Computed values

Hg4S3 (space group C2, no. 5) was studied in r²SCAN, where its formation energy equals -0.2 eV/atom.

rubidium tantalate (space group Pm-3m, no. 221) was studied in r2SCAN, harmonic, where its lowest zone-center optical phonon frequency from r2SCAN (imaginary modes shown as negative) equals -135 cm⁻¹, its highest Γ-point phonon frequency without LO-TO splitting (r2SCAN) equals 487 cm⁻¹, its r2SCAN minimum phonon frequency ω_min over cell-doubling modes (< 0 if imaginary) equals -79 cm⁻¹, its frequency of the leading phonon instability in r²SCAN (negative, 0 if no mode is unstable) equals -135 cm⁻¹ and its highest frequency in the r²SCAN phonon dispersion equals 876 cm⁻¹.